In the lab, ZnF2 (rutile, P42/mnm) shows a highest zone-centre phonon of 522 cm⁻¹ (single crystal, B2g, Raman). PBE predicts that ZnF2 (space group Fm-3m) (remark: without LO-TO splitting) has a highest zone-center phonon of 342 cm-1.

GFN1-xTB (tight binding) predicts that Ge3Si (space group P3m1) (+1.5% biaxial strain in the (0001) plane, other dimensions held) (remark: without LO-TO splitting) has a highest zone-center phonon of 300 cm-1.

PET-OMat-S (machine-learned potential) predicts that SnSi2Ge3 (space group I-4m2) (-1.5% biaxial strain in the (001) plane) (remark: without LO-TO splitting) has a highest zone-center phonon of 379 cm-1.

PBEsol gives CaZn2BiSb (space group Pmmm) (remark: without LO-TO splitting) a highest zone-center phonon of 269 cm-1.